Simulation summary

With PBEsol, we obtain for SrTiO3 (P4/mmm) (under +1% of biaxial strain in the (001) plane) a lattice constant a of 3.935 Å and a lattice constant c of 3.874 Å. Calculations on a Sb substitutional on Fe (SbFe) in mackinawite (FeS) (1 in 16) with rVV10 (remark: doubtful) yield a lattice constant a of 3.665 Å, a lattice constant c of 5.173 Å, a mean distance from the doped site to its 4 nearest neighbours of 2.598 Å and a change in volume per atom of 5.873 %. Calculations on a Bi substitutional on Sn (BiSn) (site 3 of 4) in GeSn (P3m1) (25% Bi) with PBEsol yield a lattice constant a of 4.394 Å, a lattice constant c of 14.41 Å, a mean distance from the doped site to its 4 nearest neighbours of 2.823 Å and a change in volume per atom of 5.042 %. With r2SCAN, we obtain for Cd5S3Se2 (R3m) a lattice constant a of 4.226 Å and a lattice constant c of 51.84 Å.